With r2SCAN, we obtain for Ga substituting for Si at the Al(001)/Si(001) interface (impurity sheet density 0.42×10¹⁴ cm⁻²) (remark: another sort of site lies lower; an idealized interface; this method failed its lab check) a Δφ<sub>Bn</sub>, doped minus clean interface of 0.00 eV. With r2SCAN+rVV10 with HSE06 band edges, we obtain for I-42d ZnSiAs2(100) on F-43m AlP(100), fit 2 (remark: not checked against measurements) a valence band offset (ZnSiAs<sub>2</sub> relative to AlP) of 1.01 eV and a conduction band offset (ZnSiAs<sub>2</sub> relative to AlP) of 0.44 eV. With r2SCAN+rVV10, we obtain for the P6<sub>3</sub>/mmc Zr(10-11)/Pnma YCuS<sub>2</sub>(100) interface a shortest nearest-neighbor distance across the interface of 2.56 angstrom and an interfacial dipole of -0.26 eV. Calculations on the P-3m1 La<sub>2</sub>O<sub>3</sub>(0001)/Fm-3m Pt(100) interface with r2SCAN+rVV10 (remark: an idealized interface; this method failed its lab check) yield an inverse interfacial capacitance density in the static limit of 0.5 m²/F and an EOT increase with ions allowed to relax of 0.2 angstrom.